compound  symmetry  functional  atomic volume [Å³/atom]
monoclinic K4CuAgSb2  C2/m  PBEsol  32.3
tetragonal Hf2VC3  I4/mmm  PET-OMAD-S (machine-learned potential)  11.2
tetragonal Fe7Ir  I4/mmm  r²SCAN  12.2
HgZn2Se2Te  P3m1  Stillinger-Weber (force field)  26.2
monoclinic In4AlGaP4Sb2  Cm  PET-OMAD-S (machine-learned potential)  26.2
monoclinic AlGaGe2Se2  P2/m  r2SCAN+rVV10  24.2
monoclinic La3Ni4Si2  C2/m  r²SCAN  19.6
trigonal Cu2Au7  P-31m  r²SCAN  16.4